First-principles data

a 4-atom In cluster on Si(111), with one CH3 on each top Si atom, lowest heaped or upright form by r²SCAN+rVV10 => shortest In-In distance in the cluster 2.87 Å, distance to the nearest surface H atom 3.20 Å, net Bader charge of the cluster 0.05 e, net spin magnetization of the cluster by Hirshfeld partitioning 1.9 μB, adhesion energy from a single-point free-cluster reference at the supported geometry (positive if bound) 0.32 eV